crystal, system, functional, result
isolated neutral O–Ru atom pair, lowest electronic state found, scalar-relativistic r2SCAN, E(next) − E(lowest) for the electron configurations found at R = 0.5 Å 0.69 eV; E(next) − E(lowest) for the electron configurations found at R = 0.6 Å 0.05 eV; E(next) − E(lowest) for the electron configurations found at R = 0.7 Å 0.45 eV; E(next) − E(lowest) for the electron configurations found at R = 0.8 Å 0.69 eV; E(next) − E(lowest) for the electron configurations found at R = 0.9 Å 0.90 eV; E(next) − E(lowest) for the electron configurations found at R = 1 Å 0.96 eV
isolated neutral Sb–Hf atom pair, lowest electronic state found, scalar-relativistic r2SCAN, E(next) − E(lowest) for the electron configurations found at R = 2 Å 0.55 eV; E(next) − E(lowest) for the electron configurations found at R = 2.2 Å 0.62 eV; E(next) − E(lowest) for the electron configurations found at R = 2.4 Å 0.55 eV